the learned potential PET-OMATPES, at its own relaxed structure and not DFT's predicts that Mn2FeMoO6 [R3, No. 146] has a volume after relaxation with a machine learning potential of 10.67 Å³/atom, a MLIP formation energy (MLIP-relaxed structures) of -1.918 eV/atom and an energy relative to competing phases from a machine-learning potential at its own optimized geometries of 51 meV/atom.
the learned potential PET-MAD, at its own relaxed structure and not DFT's predicts that Rb2Zr2S5 [Pmm2, No. 25] has a volume after relaxation with a machine learning potential of 29.14 Å³/atom, a MLIP formation energy (MLIP-relaxed structures) of -1.687 eV/atom and an energy relative to competing phases from a machine-learning potential at its own optimized geometries of 84 meV/atom.